At the HSE06 on r²SCAN geometries level, an O atom (bonded to 1 In, 2 Ga and 1 Zn at 1.83 to 2.40 Å) in amorphous In-Ga-Zn oxide (In:Ga:Zn = 2:1:3) (defect-free, quenched sample 6) (remark: such values missed their lab check; a learned potential made the glass) shows a ¹⁷O quadrupole coupling C_Q (eQV_zz/h) of 3.35 MHz.
According to HSE06-D3(BJ)//r²SCAN+rVV10, the reaction H(g) + CH3* → CH4(g) (abstraction by a radical) at a surface C atom on otherwise hydrogen-terminated diamond(111) (H on an adjacent C, 0.88 nm² surface cell) (remark: r2SCAN+rVV10 missed its lab check on barriers) has an activation energy with respect to the adsorbed reactant of 1.20 eV, a TS energy vs. separated reactants of 1.19 eV and a reverse activation barrier measured from the adsorbed final state of 2.40 eV.